Calculated properties

With B2GP-PLYP-D3(BJ)//ωB97X-D3(BJ), we obtain for the gas-phase dissociation ZrCl3(acac) → ZrCl3 + acac (acac: acetylacetonato) (remark: not checked against measurements) a bond dissociation energy D_0 of 5.38 eV. Calculations on the gas-phase dissociation MoHCl → MoH + Cl with CCSD(T)//ωB97X-D3(BJ) (remark: not checked against measurements) yield a bond dissociation energy D_0 of 3.85 eV. With PBE0-D3(BJ)//ωB97X-D3(BJ), we obtain for the gas-phase dissociation ZnEt(NEt2) → ZnEt + NEt2 (remark: not checked against measurements) a bond dissociation energy D_0 of 2.85 eV. With B2GP-PLYP-D3(BJ)//ωB97X-D3(BJ), we obtain for the CHI$_2$ + F channel of gas-phase CHFI$_2$ dissociation (remark: not checked against measurements) a bond dissociation energy D_0 of 4.35 eV. Calculations on the gas-phase dissociation IrCp(C2H4)(CO) → IrCp(CO) + C2H4 with PBE0-D3(BJ)//ωB97X-D3(BJ) (remark: not checked against measurements; a ground state's spin is unsure) yield a bond dissociation energy D_0 of 2.71 eV. Calculations on the gas-phase dissociation Zr(NH2)2(NMe2) → Zr(NH2)2 + NMe2 with B2GP-PLYP-D3(BJ)//ωB97X-D3(BJ) (remark: not checked against measurements; a ground state's spin is unsure) yield a bond dissociation energy D_0 of 4.15 eV. With r2SCAN-D4//ωB97X-D3(BJ), we obtain for the removal of NH$_2$ from gaseous WO$_2$(NH$_2$)$_2$ to leave WO$_2$(NH$_2$) (remark: not checked against measurements) a bond dissociation energy D_0 of 4.25 eV. With PBE0-D3(BJ)//ωB97X-D3(BJ), we obtain for the gas-phase dissociation GaMe(iBu) → Ga(iBu) + CH3 (remark: not checked against measurements) a bond dissociation energy D_0 of 1.54 eV. With B2GP-PLYP-D3(BJ)//ωB97X-D3(BJ), we obtain for the gas-phase dissociation NiCpH → NiCp + H (remark: not checked against measurements) a bond dissociation energy D_0 of 2.18 eV. With r2SCAN-D4//ωB97X-D3(BJ), we obtain for the gas-phase dissociation MgCl(NHMe) → MgCl + NHMe (remark: not checked against measurements) a bond dissociation energy D_0 of 2.85 eV. With CCSD(T)//ωB97X-D3(BJ), we obtain for the NF$_2$CF$_2$ + F channel of gas-phase CF$_3$NF$_2$ dissociation (parent molecule: pentafluoromethylamine) (remark: not checked against measurements) a bond dissociation energy D_0 of 5.41 eV. With PBE0-D3(BJ)//ωB97X-D3(BJ), we obtain for the gas-phase dissociation Si(CH2tBu)(OMe)3 → Si(CH2tBu)(OMe)2 + OCH3 (remark: not checked against measurements) a bond dissociation energy D_0 of 4.93 eV.